1. AlB12C2 (Cm): r2SCAN C46 31.3 GPa
2. orthorhombic Sc3Mg (Immm): r2SCAN imaginary part of the dielectric constant due to interband transitions at 0.5 eV 64, imaginary part of the dielectric constant due to interband transitions at 0.75 eV 37, imaginary part of the dielectric constant due to interband transitions at 1 eV 23, imaginary part of the dielectric constant due to interband transitions at 1.25 eV 18, imaginary part of the dielectric constant due to interband transitions at 1.5 eV 24, imaginary part of the dielectric constant due to interband transitions at 2 eV 17
3. YMg2In3 (Cmmm): r2SCAN E_form -0.4 eV/atom
4. monoclinic Sc6SnSb2Se3 (C2/m): r2SCAN imaginary part of the dielectric constant due to interband transitions at 0.5 eV 8.2, imaginary part of the dielectric constant due to interband transitions at 0.75 eV 8.7, imaginary part of the dielectric constant due to interband transitions at 1 eV 9.1, imaginary part of the dielectric constant due to interband transitions at 1.25 eV 10, imaginary part of the dielectric constant due to interband transitions at 1.5 eV 11, imaginary part of the dielectric constant due to interband transitions at 2 eV 12
5. rhombohedral Mn3V(PO4)6 (R3): r2SCAN+U main component Vzz of the EFG tensor at V -0.16 ×10²¹ V/m², asymmetry parameter η of the V EFG tensor 0.01, unsigned quadrupole coupling constant (QCC) of V 0.198 MHz, highest NQR transition frequency for V 0.043 MHz
6. orthorhombic RbPrHgSe3 (Cmcm): r2SCAN+rVV10 CBM effective mass 0.26 m0
7. triclinic potassium metathiosilicate (P-1): r2SCAN+rVV10 average atomic basin volume of potassium from Bader analysis 21.7 Å^3, average atomic basin volume of silicon from Bader analysis 5.9 Å^3, average atomic basin volume of sulfur from Bader analysis 36.6 Å^3
8. tetragonal WCr8 (I4/mmm): r2SCAN Drude plasma energy ħΩ_p 2.76 eV, RMS Fermi velocity 5.03 ×10⁵ m/s, resistivity–mean free path product (ρλ) 33.6 ×10⁻¹⁶ Ω m², minimum plasma frequency 2.70 eV, maximum plasma frequency 2.89 eV, resistivity–mean free path product along the best axis 29.7 ×10⁻¹⁶ Ω m²